DFT results

Ti3MoAl2 [P-3m1], (11-20) surface, 8.9 Å film by LDA → E<sub>vac</sub> − E<sub>F</sub> 4.7 eV
BaSr<sub>8</sub>Ca<sub>4</sub>, (100) slab, approximately 7 Å thick, indexed in the unit cell of the ordered structure by BLYP → E<sub>vac</sub> − E<sub>F</sub> 0.9 eV
monoclinic W<sub>4</sub>B<sub>3</sub> [C2/m, #12] by PBEsol → minimum optical phonon frequency ω<sub>min</sub> at the Γ point (imaginary modes negative) 131.6 cm⁻¹
monoclinic ZrCu<sub>6</sub>Ga<sub>6</sub> [C2/m, #12], neutral missing gallium atom (site 1 of 3), calculated in a cell of 26 atoms by LDA → density of states within about 0.4 eV of the Fermi energy 0.352 states/eV per atom
monoclinic Mg<sub>2</sub>RhNiSb<sub>2</sub> [C2/c, #15], substitutional bismuth impurity at the antimony site, 1-in-8 replacement by MACE-MPA-0 (machine-learned potential) → energy of substitution 0.6 eV
trigonal Sn<sub>5</sub>Te<sub>7</sub> [P-3m1, #164], substitutional indium impurity at the tin site (site 2 of 3), 1-in-15 replacement by HSE06 (remark: doubtful: it includes the strain energy of another functional's geometry) → energy of substitution -0.4 eV
Mg<sub>2</sub>LaZn<sub>2</sub>, (100) slab, ≈9-Å-thick layer with the outermost La substituted by Ce, indices in the ordered crystal's lattice basis by HSE06 → calculated electronic band gap 0.0 eV
rhombohedral TeO<sub>3</sub> [R-3c, #167], substitutional aluminum impurity at the tellurium site, 1-in-8 replacement by r2SCAN+D3(BJ) → M<sub>tot</sub> per cell 3 μB, largest atomic spin magnetic moment 0.417 μB